Simulation summary

According to r2SCAN on r2SCAN+rVV10 geometries, a surface Al atom (bonded to 4 N; level with the adsorbate-free surface's top heavy atom) beside reacted F2 (split into 2 × F (on Al)) on bare AlN(10-10) (coverage 1.08 per nm²) (remark: other products may be lower) has a ground-state QTAIM charge of Al of 2.39 e and a Bader charge on core-ionised Al, counting the hole's positive charge of 2.65 e.

At the ωB97M-V//PBE0-D3(BJ) level, the gas-phase reaction WOCl4(NH3) → WOCl4 + NH3 (remark: this method missed its lab check) shows a Δ_rG (500 K, 1 bar) of 25 kJ/mol and a Δ_rG (700 K, 1 bar) of -2 kJ/mol.

According to r²SCAN, a Ga atom (neighbours O at 1.83, 1.84 and 1.93 Å; H at 1.55 Å; nearest metal Zn at 2.97 Å; 1.55 Å from the defect) at an O vacancy holding one H (charge -1; as H on metal; the missing O was bonded to 3 Ga; nearest metals Ga at 1.6 Å, Ga at 2.1 Å, Ga at 2.2 Å, Zn at 3.2 Å and Ga at 3.6 Å) in a-Ga-Zn-O (cation ratio Ga:Zn = 5:1) (remark: not checked against measurements; a learned potential made the glass; metals trap two of the electrons; without the cell's charged background, about 0.2 eV higher per unit of positive charge; with the core hole its sign may differ) has a ΔE_B(Ga 1s, initial state) with respect to the pristine-film Ga average of -0.27 eV and a Ga 1s BE shift (initial state only, same atom, defective minus pristine) of -0.29 eV.

According to PBE0-D3(BJ)/SMD//B3LYP-D4, Hf–O bond cleavage by F⁻ in the hafnium silicate cluster model Hf(OSiH3)2(OH)-OSiH3 in aqueous solution (plus 3 explicit H2O, etchant conc. 1 M, route beginning with attachment of the incoming group to the metal) (remark: this method missed its lab check; includes the metal's uptake of water; the metal may hold too few waters; forms with a further bridge, which can be much lower, were left out) has a ΔG(separated reactants → product complex) at 25 °C of -36.6 kJ/mol.